DFT results

dried amorphous SiO2, with strained, exposed Si and 1.4 free OH per nm², O atom (bonded to C, and to Si of the surface) of intact adsorbed acetic acid, coverage 0.69 per nm² / PBEsol ΔSCF on r2SCAN+rVV10 geometries (remark: its lab check passed, but had no case like this; one small patch, and a learned potential made the glass; the surface is metastable, as it has a lower form; at best metastable, as a reacted form is lower) / BE(O 1s) relative to E_vac of the surface prior to adsorption (single-line experimental calibration) 540.05 eV / O 1s BE shift from the substrate signal 1.88 eV
hydroxylated m-HfO2(-111) slab with 2.3 singly coordinated and 2.3 bridge-bonded OH groups per nm² of surface, surface O atom (bonded to 3 Hf, and to Mo of the adsorbate; 1.3 Å below the adsorbate-free surface's top heavy atom) beside the adsorbed product of the step O-H* + Mo(NtBu)2(NMe2)2 → O-Mo(NtBu)2(NMe2)* + HNMe2, coverage = 0.76/nm2 / HSE06 ΔSCF on r2SCAN+rVV10 geometries (remark: its lab check passed, but had no case like this; the product may have lower forms) / BE(O 1s) relative to E_vac of the surface prior to adsorption (single-line experimental calibration) 535.09 eV / O 1s BE shift from the substrate signal -0.11 eV
bare m-ZrO2(-111) surface, surface O atom (bonded to 2 Zr, and to Mo of the adsorbate; 0.2 Å above the adsorbate-free surface's top heavy atom) beside intact adsorbed MoO2Cl2, coverage = 0.75/nm2 / HSE06 ΔSCF on r2SCAN+rVV10 geometries (remark: its lab check passed, but had no case like this; at best metastable, as a reacted form is lower) / BE(O 1s) relative to E_vac of the surface prior to adsorption (single-line experimental calibration) 535.55 eV / O 1s BE shift from the substrate signal 0.37 eV
amorphous Al2O3 with a surface OH density of 7.2 nm⁻², surface O atom (bonded to 3 Al, and to In of the adsorbate; 1.7 Å below the adsorbate-free surface's top heavy atom) beside reacted InMe3 (split into C2H6In (on O) and CH3 (on Al)), coverage = 0.90/nm2 / r2SCAN ΔSCF on r2SCAN+rVV10 geometries (remark: its lab check passed, but had no case like this; one small patch, and a learned potential made the glass; the surface is metastable, as it has a lower form; other products may be lower) / BE(O 1s) relative to E_vac of the surface prior to adsorption (single-line experimental calibration) 536.04 eV / O 1s BE shift from the substrate signal 0.01 eV / O 1s core-level shift excluding final-state screening, relative to the same line of the substrate 0.30 eV / ΔBE_final(O 1s) vs. substrate peak -0.29 eV
bare a-InGaZnO4 surface, O atom (in C2H3O2; bonded to C, and to In of the surface) of reacted acetic acid (split into C2H3O2 (on In and Zn) and H (on O)), coverage = 0.86/nm2 / HSE06 ΔSCF on r2SCAN+rVV10 geometries (remark: its lab check passed, but had no case like this; one small patch, and a learned potential made the glass; other products may be lower) / BE(O 1s) relative to E_vac of the surface prior to adsorption (single-line experimental calibration) 538.02 eV / O 1s BE shift from the substrate signal 1.98 eV
TiN(111), with a full layer of O in the places of the next N, surface O atom (bonded to 3 Ti; level with the surface's top heavy atom; one of 12 alike) / RPBE ΔSCF on r2SCAN+rVV10 geometries (remark: its lab check passed, but had no case like this; an idealized termination) / O 1s XPS peak position on a Fermi-referenced binding-energy scale calibrated with one measured line 529.89 eV